monoclinic MgZnO2 in Cm (Cm ordered phase, 44% dissimilar pairs) was studied in HSE06 (remark: doubtful: it includes the strain energy of another functional's geometry), where its energy relative to the Cm order with 56% unlike pairs equals 1.049 meV/atom.